DFT results

Task: estimate the PET-OMAD-S (machine-learned potential) result for an Y3CuZn2(101) slab (space group #123) (film thickness 6.6 Å).
Answer: surface energy γ 1.16 J/m^2

Task: estimate the BEEF-vdW result for an UPt(001) slab (space group #63) (film thickness 4.0 Å) (remark: doubtful: it includes the strain energy of another functional's geometry).
Answer: surface energy γ 1.36 J/m^2

Task: estimate the HISS result for a Li8Pb3(110) slab (space group #12) (film thickness 8.1 Å) (remark: doubtful: it includes the strain energy of another functional's geometry).
Answer: surface energy γ 0.85 J/m^2

Task: estimate the PET-OMAD-S (machine-learned potential) result for a WRh3(10-11) slab (space group #194) (film thickness 12.7 Å).
Answer: surface energy γ 2.92 J/m^2

Q: What does DFT-LDA give for the (010) surface of ScZr5N6 (space group C2/m) (14.5 Å film) (remark: doubtful: it includes the strain energy of another functional's geometry)?
A: The surface energy γ is 3.23 J/m^2.

Q: What does r2SCAN+D3(BJ) give for an Y4HfRh5(110) slab (space group #123) (film thickness 7.0 Å)?
A: The surface energy γ is 1.73 J/m^2.

Task: estimate the PBEsol+U+SOC result for a GdSn2(010) slab (space group #63) (film thickness 8.1 Å) (remark: doubtful: it includes the strain energy of another functional's geometry).
Answer: surface energy γ 1.06 J/m^2

Task: estimate the DFT (PBEsol) result for a La3RhAu(110) slab (space group #63) (film thickness 11.7 Å).
Answer: surface energy γ 0.96 J/m^2

Q: What does DFT-LDA give for a Pb3S2Se(100) slab (space group #71) (film thickness 8.4 Å) (remark: doubtful: it includes the strain energy of another functional's geometry)?
A: The surface energy γ is 0.47 J/m^2.

Q: What does r2SCAN+rVV10+SOC give for a TlCuF3(100) slab (space group #140) (film thickness 8.9 Å) (remark: doubtful: it includes the strain energy of another functional's geometry)?
A: The surface energy γ is 0.50 J/m^2.

Task: estimate the HSE12s result for a Pd6CuAl2(100) slab (space group #69) (film thickness 4.0 Å) (remark: doubtful: it includes the strain energy of another functional's geometry).
Answer: surface energy γ 1.47 J/m^2

Task: estimate the DFT-LDA result for the (010) surface of Ca3Al2Si2 (space group Immm) (11.1 Å film) (remark: doubtful: it includes the strain energy of another functional's geometry).
Answer: surface energy γ 1.05 J/m^2